Computed values

formula & space group & case & theory & remark & result \\
\hline
CdI2-type HfSe2 & - & ε = -1.5% along [11-20], all other strain components zero & PET-OMat-S+D3(BJ) (machine-learned potential) & - & lowest zone-center optical phonon frequency (negative if imaginary) 87.92 1/cm \\
GeSb2Te4 & R-3m & - & r2SCAN+rVV10 & - & mean atomic volume 29.3 Å3/atom \\
MgGeN2 & P3m1, trigonal & - & DFT-PBEsol & - & mean atomic volume 12.0 Å3/atom \\
LiMgVO4 & Cmcm, orthorhombic & - & PBE+U & - & maximum local spin moment 0.000 μB \\
Mo2Se3Te & - & sheet & DFT (LDA) & doubtful: it includes the strain energy of another functional's geometry & formation enthalpy -0.55 eV per atom \\
SiGe & P-6m2, hexagonal & (10-10) plane strained biaxially by +2.4%, remaining dimensions unchanged & DFT (LDA) & - & lowest zone-center optical phonon frequency (negative if imaginary) 56.98 1/cm \\
SnCd3Se2Te2 & P4mm, tetragonal & +2% (001) biaxial strain & rev-vdW-DF2 & - & lattice parameter a 4.311 Å; lattice constant c 11.80 Å; D_calc 6.582 g cm⁻³; ⟨d_NN⟩ 2.863 Å; minimum distance from Se to its nearest neighbors 2.807 Å; maximum first-shell Se–neighbour separation r_max 3.049 Å \\
Sr4Bi3 & I-43d, cubic & ε = +2.4% along [111], all other strain components zero & DFT-PBE & doubtful & electronic density of states near the Fermi level (within about 0.4 eV) 0.564 states/eV per atom \\